{"formula": "amorphous gallium zinc oxide with an atomic Ga:Zn ratio of 5:1", "case": "O atom (bonded to 2 Ga and 1 Zn; 3.79 Å from the defect) at interstitial H (charge -1; as H on metal; nearest metals Ga at 1.6 Å, Ga at 1.6 Å, Ga at 2.9 Å, Ga at 3.0 Å and Ga at 3.3 Å)", "xc": "LAK on r²SCAN geometries", "remark": "such values missed their lab check; a learned potential made the glass; usually not the lowest form at this charge", "¹⁷O C_Q [MHz]": 4.85}
{"formula": "Co substituting for Si at the (114)[1-10] symmetric tilt grain boundary in C11b MoSi2", "case": "one solute atom per 0.81 nm²", "xc": "r²SCAN", "remark": "not checked against measurements; the host has moments that may be an artifact; the fracture surfaces are metastable", "Rice-Wang change in work of separation per solute atom, solute at its most stable site on either fracture surface (negative if embrittling) [eV]": 1.48, "areal change in separation energy caused by the solute, for the most favorable site on either fracture surface [J m⁻²]": 0.29, "segregation energy at the free surface for the solute in its preferred site on either fracture surface, zero at a substitutional site in bulk MoSi₂ (negative = segregates) [eV]": -1.21}
{"formula": "amorphous In-Zn oxide (In:Zn = 1:5)", "case": "O atom (bonded to 5 Zn; to 4 Zn without the defect; 3.49 Å from the defect) at an O vacancy (charge +2; the missing O was bonded to 4 Zn; nearest metals Zn at 2.0 Å, Zn at 2.1 Å, Zn at 2.3 Å, Zn at 2.5 Å and Zn at 3.3 Å)", "xc": "r²SCAN", "remark": "such values missed their lab check; a learned potential made the glass; includes a lasting rearrangement of the glass", "¹⁷O C_Q [MHz]": -2.84, "asymmetry ηQ of the quadrupole coupling tensor": 0.87}
{"formula": "deposition of solid W from gaseous WF₆ and SiH(CH₃)₃ by WF₆ + 6 SiH(CH₃)₃ → W + 6 SiF(CH₃)₃ + 3 H₂, with all other species gaseous", "xc": "r²SCAN+rVV10//rev-vdW-DF2", "remark": "this method missed its lab check, putting depositions too far uphill", "reaction energy (electronic) [eV]": -5.90, "Gibbs free energy of reaction at 200 °C and 1 bar partial pressure of each gas [eV]": -7.09, "Gibbs free energy of reaction at 300 °C and 1 bar partial pressure of each gas [eV]": -7.31, "Gibbs free energy of reaction at 400 °C and 1 bar partial pressure of each gas [eV]": -7.55}
{"formula": "the reactant complex of the gas-phase abstraction Pt(MeCp)(CH3)3 + CF3 → Pt(cyclo[C(CH2)CHCHCHCH])(CH3)3 + CHF3", "case": "doublet", "xc": "ωB97M-V//ωB97X-D3(BJ)", "remark": "not checked against measurements", "ΔH_298 with respect to the isolated reactants [kJ mol⁻¹]": -4.9}
{"formula": "zinc-blende InP", "sg": "No. 216", "case": "indium-on-phosphorus antisite, net spin 2 μB at charge 0 and 1 μB at charge -1", "xc": "r²SCAN", "remark": "such energies were too low in their lab check", "vertical defect-to-conduction-band transition energy, initial charge -1 [eV]": 0.46, "classical (Franck-Condon) emission energy for radiative hole capture at charge -1 [eV]": 0.57, "vertical valence-band-to-defect transition energy, initial charge 0 [eV]": 1.01}
{"formula": "low quartz (O₂Si)", "case": "tellurium incorporated on the oxygen sublattice, charge +1, spin 1/2, about C1 symmetry, nucleus: O with 2 Si at 1.62 to 1.63 Å, 3.12 Å from the atom with the most spin", "xc": "PBEsol on HSE06 geometries", "¹⁷O A_iso [MHz]": -21.6, "anisotropic ¹⁷O hyperfine coupling constant b (A∥ = a + 2b) [MHz]": -5.97, "eQV_zz/h at the ¹⁷O nucleus [MHz]": -5.06, "Voronoi atomic spin population ρ [electrons]": 0.053}
{"formula": "Ge(110) surface with each topmost Ge atom bonded to one F atom", "case": "etch step (*Ge)(*GeF)GeF2 + HCl(g) → (*Ge)GeClF2 + *GeHF (HCl breaking the Ge-Ge chain bond; once the site has reacted with 1 F2), 1.36 nm² cell", "xc": "HSE06-D3(BJ)//r²SCAN+rVV10", "remark": "its k-points omit Γ, so the gap may be too wide", "theoretical pre-reaction bandgap of the thin slab with surface states [eV]": 2.37, "slab valence band maximum (VBM) including surface states, relative to vacuum, before reaction [eV]": -7.92, "E_LUMO (slab, before reaction, vs. vacuum) [eV]": -5.55, "theoretical thin-slab energy gap at the reaction saddle point, taking surface states into account [eV]": 1.21, "theoretical E_gap (thin slab, incl. surface states, products adsorbed) [eV]": 2.27}
{"formula": "In₁/h-BN monolayer (single adatom)", "xc": "HSE06+D3(BJ)//r²SCAN+rVV10", "remark": "the same calculation in r2SCAN+rVV10 missed its lab check on metal adatoms", "atomic adsorption energy with respect to the isolated atom (negative means binding) [eV]": -0.417}
{"formula": "amorphous indium gallium zinc oxide with an atomic ratio of In:Ga:Zn = 1:1:2", "case": "metal with the most spin at an O vacancy holding one H (charge 0; with one electron trapped on metals)", "xc": "LAK on r²SCAN geometries", "remark": "not checked against measurements; a learned potential made the glass; the isotropic part lacks core polarization; such forms are almost never the stable ones; most sites may ionize in a larger cell", "mean ¹¹⁵In Fermi-contact coupling over 12 sites that are In [MHz]": 4304, "¹¹⁵In isotropic hyperfine constant A_iso (lowest of the 12 sites at which that atom is In) [MHz]": 1980, "A_iso(¹¹⁵In) (max. of 12 sites where that metal is In) [MHz]": 6236, "scatter (1σ) of the isotropic ¹¹⁵In hyperfine coupling over 12 sites where that is In [MHz]": 1545}
{"formula": "monoclinic HfO₂", "sg": "No. 14", "case": "tungsten incorporated on the hafnium sublattice complexed with yttrium incorporated on the hafnium sublattice, charge 0, spin 1/2, about C1 symmetry, nucleus: Hf with 7 O at 2.04 to 2.33 Å, 3.42 Å from the atom with the most spin", "xc": "HSE", "remark": "hardly checked against measurements for such a metal; the isotropic part lacks core polarization", "¹⁷⁷Hf Fermi contact hyperfine interaction [MHz]": 7.36, "dipolar ¹⁷⁷Hf hyperfine coupling constant T (A∥ = a_iso + 2T) [MHz]": 0.77}
{"formula": "[PtI(H₂O)₃]+ in water", "case": "square planar, singlet", "xc": "B3LYP-D4/C-PCM with 12 explicit outer waters", "mean Pt–I bond distance [Å]": 2.622, "mean platinum–oxygen distance for inner-sphere water ligands [Å]": 2.071, "number of H-bonds donated to outer-shell waters": 6, "nHB accepted from outer-shell waters": 3}
{"formula": "AlHf", "sg": "No. 63", "case": "single additional Hf atom, having taken the site of one Al, which it pushed off", "xc": "RPBE + defect scattering theory", "remark": "not checked against measurements; less reliable, as a host atom has left its site; may depend on the cell's size", "Δρ0,avg/c in the dilute limit [μΩ cm per at.%]": 52.2}
{"formula": "YF₃(010) plus one YF₃ unit", "case": "reaction Y* + 3 F* + Sn(acac)2(g) → YF2(acac)(g) + SnF(acac)(g) at the added Y atom (originally bonded to 6 F), 1.66 nm² cell", "xc": "rev-vdW-DF2//r²SCAN+rVV10", "remark": "r2SCAN+rVV10 missed its lab check on which materials etch", "energy change of the overall reaction per etched atom [eV]": 1.99}
{"formula": "amorphous indium gallium oxide with an atomic In:Ga ratio of 3:1", "case": "O atom (bonded to 3 In and 1 Ga; 3.16 Å from the defect) at interstitial H (charge +1; as a hydroxyl; nearest metals Ga at 2.5 Å, In at 2.5 Å, Ga at 2.7 Å, In at 2.7 Å and Ga at 3.0 Å)", "xc": "r²SCAN", "remark": "such values missed their lab check; a learned potential made the glass; includes a lasting rearrangement of the glass", "¹⁷O C_Q [MHz]": -1.82, "asymmetry ηQ of the quadrupole coupling tensor": 0.74}
{"formula": "wurtzite-phase Al₀.₇₅Sc₀.₂₅N in which arsenic occupies 8.33% of the anion positions", "case": "stress-free, one quasi-random Al36Sc12N44As4 cell, lowest unconstrained path found for polarization reversal in 48 formula units", "xc": "HSE06 on r²SCAN+rVV10 geometries", "remark": "not checked against measurements", "polarization reversal barrier [meV per formula unit]": 70.6}
{"formula": "amorphous indium gallium oxide with an atomic In:Ga ratio of 1:2", "case": "O atom (bonded to 3 Ga; 3.24 Å from the defect) at an O vacancy with one H 2.3 Å away (charge -1; as H on metal; the missing O was bonded to 1 In and 3 Ga; the metals nearest to the vacant site are Ga at 1.6 Å, Ga at 1.7 Å, Ga at 2.3 Å, In at 2.7 Å and Ga at 3.3 Å)", "xc": "HSE06 on r²SCAN geometries", "remark": "such values missed their lab check; a learned potential made the glass; metals trap two of the electrons, and in HSE06 such forms are almost never as stable as charge +1", "¹⁷O C_Q [MHz]": 7.09}
{"formula": "RuO2", "sg": "P42/mnm", "case": "interstitial C, most stable site, C next to 4 O, C taken from CH4 with release of H2", "xc": "r²SCAN", "remark": "not checked against measurements; run without spin, though r2SCAN would give the crystal moments", "solution energy without ZPE correction [eV]": 3.91, "E_sol (with ZPE) [eV]": 3.41}
{"formula": "the gas-phase oxidative addition Ir(Me-amd)(CO)2 + CH4 → IrH(Me-amd)(CH3)(CO)2", "case": "Me-amd: N,N'-dimethylacetamidinate", "xc": "ωB97M-V//ωB97X-D3(BJ)", "remark": "this method missed its lab check on activation energies", "ΔH‡ (298 K, singlet path, vs. separated reactants) [kJ mol⁻¹]": 147.4}
{"formula": "amorphous indium zinc oxide with an atomic In:Zn ratio of 2:1", "case": "O atom (bonded to 3 In and 1 Zn; 3.03 Å from the defect) at interstitial H (charge +1; as a hydroxyl; nearest metals In at 2.7 Å, In at 2.8 Å, Zn at 2.8 Å, In at 2.9 Å and In at 3.1 Å)", "xc": "r²SCAN", "remark": "such values missed their lab check; a learned potential made the glass; the sign means little, as η is near 1", "¹⁷O C_Q [MHz]": -2.58, "asymmetry ηQ of the quadrupole coupling tensor": 0.98}
{"formula": "zinc blende Al0.75Sc0.25N with Be on 2.08% of the cation sites and O on 2.08% of the anion sites", "case": "stress-free, one quasi-random Al35Sc12BeN47O cell", "xc": "r²SCAN+rVV10", "effective CN of N": 3.8, "average bond distance of N to its bonded neighbors [Å]": 1.927, "effective CN of O": 2.7, "average bond distance of O to its bonded neighbors [Å]": 1.861}
{"formula": "SiGe (F-43m) with V on 3.12% of the Si sites (7.3×10²⁰ cm⁻³)", "case": "ordered alloy, periodic array of neutral dopants, at the undoped r2SCAN lattice, no spin-orbit coupling", "xc": "HSE06 on r²SCAN geometries", "remark": "not checked against measurements", "band velocity at the Fermi surface normalized to the undoped band's (corrected for the dopant array's band folding)": 0.80, "spectral weight of the unfolded band at the Fermi surface [%]": 81, "V contribution to the band at the Fermi level [%]": 10, "wavefunction weight of the undoped band on the replaced atom at kF [%]": 1.3}
{"formula": "amorphous indium gallium zinc oxide with an atomic ratio of In:Ga:Zn = 2:1:3", "case": "O atom (bonded to 2 In and 1 Zn; 2.46 Å from the defect) at an O vacancy with two H 3.6 and 3.9 Å away (charge +2; as one H on metal and a hydroxyl; the missing O was bonded to 1 In and 3 Zn; the metals nearest to the vacant site are Zn at 1.7 Å, Zn at 2.2 Å, Zn at 2.2 Å, In at 2.5 Å and Zn at 3.0 Å)", "xc": "LAK on r²SCAN geometries", "remark": "such values missed their lab check; a learned potential made the glass", "¹⁷O C_Q [MHz]": 5.12}
{"formula": "α-Al₂O₃", "sg": "No. 167", "case": "interstitial nitrogen atom, net spin 2 μB at charge +1 and 1 μB at charge 0", "xc": "DD-r²SCAN", "remark": "the same atoms are lower as another defect; such values missed their lab check", "vertical emission energy for radiative electron capture at charge state +1 [eV]": 4.30, "vertical defect-to-conduction-band transition energy, initial charge 0 [eV]": 8.34, "classical (Franck-Condon) emission energy for radiative hole capture at charge 0 [eV]": 1.81, "vertical valence-band-to-defect transition energy, initial charge +1 [eV]": 5.85}
{"formula": "amorphous indium gallium zinc oxide with an atomic ratio of In:Ga:Zn = 3:2:1", "case": "O atom (bonded to 1 In, 2 Ga and 1 Zn at 1.88 to 2.22 Å), defect-free, quenched sample 4", "xc": "LAK on r²SCAN geometries", "remark": "such values missed their lab check; a learned potential made the glass", "¹⁷O C_Q [MHz]": 2.66}
{"formula": "B₂Ta", "sg": "No. 191", "case": "migration of the oxygen interstitial, at the highest saddle for diffusion within the (001) plane, O next to 2 B", "xc": "r²SCAN", "remark": "the real crystal is probably full of vacancies, unlike this ideal one", "Bader charge on O [e]": -1.53, "oxygen atomic volume V from Bader partitioning [Å3]": 8.0}
{"formula": "N₂H₄ adsorbed on I-precovered Mo(110) with 5.3 I atoms per nm²", "case": "1.12 nm² cell", "xc": "optB88-vdW//rev-vdW-DF2", "remark": "the same calculation in rev-vdW-DF2 missed its lab check on clean surfaces", "adsorbate binding energy (negative = attractive) [eV]": -1.31, "adsorption energy relative to that on the clean surface (positive = destabilized) [eV]": 0.40}
{"formula": "amorphous indium gallium zinc oxide with an atomic ratio of In:Ga:Zn = 1:1:4", "case": "Zn atom (bonded to 4 O; 3.81 Å from the defect) at an O vacancy (charge 0; the missing O was bonded to 4 Zn; nearest metals Zn at 1.6 Å, Zn at 1.7 Å, Zn at 1.8 Å, Zn at 1.8 Å and Ga at 3.5 Å)", "xc": "r²SCAN", "remark": "such values missed their lab check; a learned potential made the glass", "⁶⁷Zn quadrupolar coupling constant C_Q [MHz]": -29.7, "asymmetry ηQ of the quadrupole coupling tensor": 0.65}
{"formula": "rutile O₂Ti", "case": "aluminum incorporated on the titanium sublattice, net spin 1 μB at charge 0 and 0 μB at charge -1", "xc": "DD-r²SCAN", "remark": "depends on the cell's size; such values missed their lab check", "vertical emission energy for radiative electron capture at charge state 0 [eV]": 1.62}
{"formula": "clean Ru(0001)", "case": "band of the antisymmetric C-H stretch of CH2 bonded to C and three Ru (one mode per cell) at the reacting site after the step ZnEt2 → ZnEt* + Et*, 1.0 nm² cell", "xc": "GGA-PBEsol", "remark": "not checked against measurements; the product may have lower forms", "infrared band strength per cell for out-of-plane polarisation [km/mol]": 0.1}
{"formula": "zinc-blende CdTe", "sg": "F-43m", "case": "Ge on Cd's site, net spin 1 μB at charge +1 and 0 μB at charge 0", "xc": "HISS", "generalised configuration coordinate offset ΔQ between the +1 and 0 charge states [amu^½ Å]": 3.91, "largest atom displacement on changing charge state, +1/0 [Å]": 0.14}
{"formula": "the aqueous cleavage of the Hf-O bond of Hf(OH)3-OHf(OH)3 (a cluster model of HfO2) by HF", "case": "3 further explicit waters, etchant at 1 mol/L, an alternative to the lowest path found, a path on which the metal first binds the new group", "xc": "r²SCAN-D4/SMD//B3LYP-D4", "remark": "this method missed its lab check; the metal has fewer neighbors than in many solids, so may react far more easily than its film; the metal may hold too few waters; ωB97M-V's barriers on metals are below measured ones; forms with a further bridge, which can be much lower, were left out", "overall free-energy barrier ΔG‡ (25 °C, largest climb from the reactants or any earlier minimum) [kJ mol⁻¹]": 50.5}